Simulation summary

Calculations on Cd2Si2AsP3 [C2] with r2SCAN yield a r2SCAN high-frequency relative permittivity of 10.01.

Calculations on Sr2Eu2In2N [I41/amd] with r²SCAN+rVV10 (remark: the magnetic order is undecided) yield a max. atomic moment of 6.64 μ_B and an energetic preference for ferromagnetism over the lowest-lying alternative ordering of -3 meV per magnetic atom.

Calculations on Ti3SbH [Pm-3m] with r2SCAN yield a modulus of rigidity of 68 GPa and an E of 175 GPa.

Calculations on Bi2Mn13Al4Si2O28 [C2/m] with r²SCAN+U yield a density of 5.00 g cm⁻³ and an energy above the lowest-energy combination of other phases of 71 meV atom⁻¹.

With r2SCAN, we obtain for PtTh4Te4 [P4/mcc] (elements: metals) a minimum anti-site pair energy of 1.00 eV.

With r2SCAN, we obtain for La36W5O66(SO6) [P-1] an average volume per atom of 16 A^3/atom.

Calculations on the (201) surface of Sb3Te2Se2 [C2/m] with r²SCAN+rVV10 yield an electron work function of 4.4 eV.

Calculations on B-type Y2O3 with G0W0@r²SCAN yield a calculated G₀W₀ quasiparticle band gap of 6.27 eV. In the lab, Y2O3 (cubic, Ia-3) shows a band gap of 5.6 eV.

Calculations on VBO4 [I-4] with r²SCAN+U yield an average volume per atom of 14 A^3/atom.

With r2SCAN, we obtain for the (110) facet of Cu7Ge [Fm-3m] a specific surface energy of 1.6 J/m².

With r2SCAN, we obtain for Ti8C2N3 [C2/m] a modulus of rigidity of 111 GPa and an E of 279 GPa.

With HSE06, we obtain for BaZn2As2 [P-3m1] a calculated minimum direct band gap of 1.04 eV.

Calculations on the (110) facet of BaNi2P4 [Immm] (non-spin-polarized) with r2SCAN yield an electron work function of 2.6 eV.

With r²SCAN+rVV10, we obtain for Te3SeO8 [P-1] an exfoliation energy per unit area of 27.5 meV/Å² and a non-dispersion part of the exfoliation energy of 10.8 meV/Å².

With r2SCAN, we obtain for the (10-10) surface of Ti2CSe [P63/mmc] a r2SCAN E_ads(H2, molecular) of -0.25 eV.

Calculations on AlSiS [R-3m] with the RPA on parting layers (on PBEsol's orbitals, with r²SCAN+rVV10's spacing and relaxation) yield an E_exf (RPA) of 12.6 meV/Å².

Calculations on BaCuS3 [P2_1/c] with r²SCANh yield an average volume per atom of 25 A^3/atom.

With r²SCAN+rVV10, we obtain for ordered Cd0.6Zn0.4Te0.2Se0.8 [Cm] a compression modulus of 56 GPa.

Calculations on Se on As's site in As2SeS2 [P21/c] with the study of a defect in HSE06 (with r²SCAN+rVV10's lattice and size correction) yield a depth of the defect donor level from the conduction band edge (HSE06 hybrid functional) of 0.98 eV, a HSE06 defect acceptor level above the VBM of 0.94 eV and a HSE06 energy separation between the deepest defect level and the nearest band edge of 0.89 eV.

Calculations on Cu16Hg7SnGe8S32 [Cm] with r²SCANh yield a magnetic moment per atom of 0.0 Bohr magnetons per atom.

Calculations on InSiO3 [P-31m] with HSE06 yield a magnetic moment per atom of 0.0 Bohr magnetons per atom.

With HSE06, we obtain for Fe(C2H2N9)2·4H2O [P2_1/c] a calculated minimum direct band gap of 3.47 eV.

With r2SCAN, we obtain for Cu5Sn2Te7 [C2] an average volume per atom of 28 A^3/atom.

Calculations on Ba2Cu2O3 [C2/m] with HSE06 yield a calculated minimum direct band gap of 3.63 eV.

Calculations on a neutral vacant Se site (Va_{Se}) in InSe3 [P1] with r²SCAN+rVV10 yield a change in net spin moment caused by a single vacancy of 0.00 μ_B.

With r²SCANh, we obtain for IrVO5 [C2/c] an average volume per atom of 13 A^3/atom.

Calculations on the (11-23) facet of Chevrel-phase Mo3Te4 with RPBE yield a specific surface energy of 0.2 J/m².

Calculations on the (111) facet of Ca7ZnF16 [Fm-3m] with r2SCAN yield a specific surface energy of 0.5 J/m².

Calculations on the (0001) facet of LiPbI3 [R-3] with r²SCAN+rVV10 yield a specific surface energy of 0.1 J/m².

Calculations on the (21-30) surface of MnAl3 [P-6m2] with r2SCAN yield a specific surface energy of 1.4 J/m².

With r2SCAN, we obtain for LiPd [P-6m2] a modulus of rigidity of 36 GPa and an E of 94 GPa.

Calculations on SrMgHf7O16 [P1] (non-spin-polarized) with PBE0 yield a formation enthalpy of -3.5 eV per atom.